compound, symmetry, system, method, remark, result, experimental value
YRu2GaSi, I4mm, -, r²SCAN, -, formation energy per atom -0.73 eV per atom, -
NiAs-type NbS, -, uniaxial [1-100] strain of -1%, LDA, without LO-TO splitting, top zone-centre optical mode 409 cm⁻¹, -
Nb2O2IBr3, P1, -, r2SCAN+rVV10, -, mean atomic volume 23.9 Å3/atom, -
monoclinic YSc5Se3S3, "Cm, No. 8", -, AM05, doubtful: it includes the strain energy of another functional's geometry, enthalpy of mixing ΔH_mix from the R3m end members Sc2SeS and Y2SeS 17.68 meV per atom, -
BaCuGa, P-6m2, on the lattice of BaPdGa, WC, -, N(E) within ~0.2 eV of E_F 1.027 states/eV per atom; ⟨v_F⟩ 3.419 10⁵ m/s, -
hexagonal KCaYF6, "P-6, No. 174", -, HSE06, -, B_0 75 GPa, -
rhombohedral NiGaF6, "R-3, No. 148", -, r²SCAN, -, largest single-site spin moment (m_max) 2.248 Bohr magnetons, -
hexagonal ZnCuP, "P-62m, No. 189", -, PBEsol, -, N(E) within ~0.2 eV of E_F 0.295 states/eV per atom, -
rhombohedral CdSiS3, "R-3, No. 148", using the ZnSiS3 cell parameters, DD-RSH-CAM, -, calculated lowest direct bandgap 2.583 eV, -
tetragonal Pt4Cu, "I4/mmm, No. 139", -, HSE06, -, lowest optical phonon frequency at Γ (imaginary shown as negative) 58.48 cm⁻¹, -
3C-SiC, F-43m, -0.5% biaxial strain in the (111) plane, MGGAC, -, calculated lowest direct bandgap 5.348 eV, "unstrained SiC (3C, F-43m): smallest direct gap = 6.0 eV (298 K)"
cubic W3Co, "Pm-3n, No. 223", using the V3Co cell parameters, r²SCAN, -, mean nearest-neighbour (NN) spacing 2.376 Å; mean W-site bond distance (CN = 14) 2.682 Å, -
monoclinic Y2AlInO6, "Cm, No. 8", biaxially strained by -3% in the (100) plane, HSE06, -, calculated band-gap energy 4.57 eV, -
orthorhombic La3In2, "Immm, No. 71", biaxially strained by -2.4% in the (010) plane, PET-OMAD-S (machine-learned potential), -, mean atomic volume 29.4 Å3/atom, -
Cd4ZnTe5, I-4m2, -, PET-OMat-S+D3(BJ) (machine-learned potential), -, elastic stiffness constant C44 19.51 GPa; Poisson's ratio ν_H in the Hill approximation 0.349; v_L (polycrystal) 3.220 km/s; transverse elastic wave velocity in the polycrystal 1.552 km/s; Debye temperature from elastic constants 161.4 K, -
half-Heusler LiZnAs, -, -, r²SCAN, -, average lattice thermal conductivity at 300 K 6.749 W/(m K); lattice thermal conductivity (κ_xx + κ_yy + κ_zz)/3 at 300 K with one isotope per element 6.984 W/(m K), -
trigonal CsNaPH, "P3m1, No. 156", -, rMGGAC, -, direction-averaged hole mass m_h (harmonic mean) 1.622 m_e, -
trigonal KPS2, "P-3m1, No. 164", -, PET-OMat-S+D3(BJ) (machine-learned potential), -, mean atomic volume 20.9 Å3/atom, -
tetragonal Nb2Mo, "I4/mmm, No. 139", -, PET-OMAD-S (machine-learned potential), -, B_0 180 GPa, -
cubic BaSrNb2O6, "Fm-3m, No. 225", at 7.5 GPa, r2SCAN+rVV10, -, calculated band-gap energy 0.00 eV, -
RuCuP, F-43m, -, BLYP, -, mean atomic volume 14.6 Å3/atom, -
Zr2CuAs4, P-4m2, +1.5% biaxial strain in the (001) plane, PBEsol, -, N(E) within ~0.2 eV of E_F 0.238 states/eV per atom; strain energy 3.537 meV per atom; average in-plane stress (tensile positive) 2.290 GPa, -
KScCdF6, P312, -, PBEsol, doubtful, direction-averaged hole mass m_h (harmonic mean) 7.101 m_e, -
tetragonal TiV2Ir, "P4_2/mmc, No. 131", -, LDA, -, N(E) within ~0.2 eV of E_F 0.797 states/eV per atom, -